Computed values

[r²SCAN] ordered GaP0.25As0.25Sb0.5 (space group #38), neutral phosphorus interstitial, relative to the pure elements, supercell of 32 atoms: defect formation enthalpy ΔHf = 2.1 eV
[r²SCAN] AgMnSnSe4 (space group #74), neutral selenium-site vacancy (next to 1 Ag, 1 Mn and 2 Sn), relative to the pure elements, supercell of 28 atoms (remark: doubtful: it includes the strain energy of another functional's geometry): defect formation enthalpy ΔHf = 1.3 eV